With r2SCAN+rVV10, we obtain for BiInTe2 (#166) a volume per atom of 33 Å^3/atom.

Calculations on CsAuTe (#63) with DFT (PBE) yield an E_f of -0.7 eV atom⁻¹.

Calculations on CsPbCl3 (cesium lead chloride) (#11) with hybrid DFT (HSE06) yield a calculated Eg^dir of 4.12 eV.

With r2SCAN+U+rVV10, we obtain for Rb2VBr6 (#139) a calculated VBM–CBM gap of 0.6 eV.

With r2SCAN+rVV10, we obtain for K4Cu3Cl8 (I4/mmm) an E_f of -1.5 eV atom⁻¹.

With DFT (PBE), we obtain for GdMg9 (#166) a total magnetic moment per atom of 0.0 μB/atom.

With r2SCAN+rVV10, we obtain for LuSb3O8 (#5) an E_f of -2.1 eV atom⁻¹.

Calculations on SrCu2O2 (#141) with DFT (PBE) yield an E_f of -1.4 eV atom⁻¹.

Calculations on Pb2SnIF5 (P4mm) with optB86b-vdW yield an E_f of -2.1 eV atom⁻¹.

Calculations on CaZnAl (#187) with DFT (r2SCAN) yield a ρ of 3.35 g/cm3, a decomposition energy ΔEd (compound minus competing phases) of 30 meV per atom, an E_coh of 2.69 eV atom⁻¹ and a density of states at the Fermi level of 0.37 per eV per atom.

Measurements on NiB (orthorhombic, Cmcm) find a formation enthalpy of -46.4 kJ/mol, or -0.24 eV/atom (298 K). Calculations on NiB (nickel monoboride) (#141) with DFT (PBE) yield an E_f of -0.2 eV atom⁻¹.

Calculations on RbFeF4 (Pbcm) with r2SCAN+U yield a total magnetic moment per atom of 0.0 μB/atom.